DFT results

1. amorphous ZrO2, reaction Zr-O + CH3OH → Zr-OCH3 + H-O of one molecule with one Zr-O bond, at one 2.18 Å bond picked for a low product, with the attacked Zr bonded to 6 O, and the leaving O to 4 Zr at angles of 100°, 103° and 106° to the bond, before the molecule comes: r2SCAN+rVV10 (remark: a learned potential made the glass) attacked-Zr Bader charge 2.64 e, atoms-in-molecules (AIM) net charge of the leaving oxygen -1.35 e